{"formula": "bare, unpassivated (0001) surface of the α polymorph of Al2O3", "case": "N atom (bonded to 3 Si, and to Al of the surface) of intact adsorbed trisilylamine, coverage 0.73 per nm²", "xc": "r2SCAN+rVV10", "remark": "at best metastable, as a reacted form is lower", "shortest N-Si bond distance [Å]": 1.77, "d_max(N–Si) [Å]": 2.03, "length of the N-Al bond to the substrate [Å]": 1.89, "vertical position with respect to the top non-H surface atom prior to adsorption [Å]": 2.3}